Computed values

Compound, Symmetry, System, Theory, Energy of substitution [eV]
RbAgF3, I4/mcm, "Ba substituting for Rb, 1 in 6", DFT (PBEsol), -3.72
In4Al2As5Sb, P1, "Ge substituting for Al (site 1 of 2), 1 in 4", r2SCAN meta-GGA, 1.67